When CaCuZn6 (P4/mmm) is calculated with DFT-r2SCAN, the width of hyperbolic range is 0.00 eV and the mean interband ε2 from 800 to 2500 nm is 51.
We ran DFT-r2SCAN on BaPt2P2 (I4/mmm) and found that its width of hyperbolic range is 0.00 eV and its mean interband ε2 from 800 to 2500 nm is 16.
We ran DFT-r2SCAN on Fe7Al2 (P-3m1) and found that its width of hyperbolic range is 0.00 eV and its mean interband ε2 from 800 to 2500 nm is 30.
We ran DFT-r2SCAN on tetragonal HfZrRhZn (P4mm, no. 99) and found that its width of hyperbolic range is 0.00 eV and its mean interband ε2 from 800 to 2500 nm is 38.
We ran DFT-r2SCAN on tetragonal SrYIn$_{6}$ (P4/mmm, no. 123) and found that its width of hyperbolic range is 0.00 eV and its mean interband ε2 from 800 to 2500 nm is 52.
When Mg6AgZn5 (Cmmm) is calculated with DFT-r2SCAN, the width of hyperbolic range is 0.00 eV and the mean interband ε2 from 800 to 2500 nm is 57.
When rhombohedral Ba$_{2}$Au$_{6}$ZnAl (R-3m, no. 166) is calculated with DFT-r2SCAN, the width of hyperbolic range is 0.00 eV and the mean interband ε2 from 800 to 2500 nm is 31.
When monoclinic Ca$_{2}$CuIn$_{3}$ (Cm, no. 8) is calculated with DFT-r2SCAN, the width of hyperbolic range is 0.00 eV and the mean interband ε2 from 800 to 2500 nm is 30.